* CrK2As in Cmcm, no. 63: r2SCAN+rVV10 volume 29.6 Å³ per atom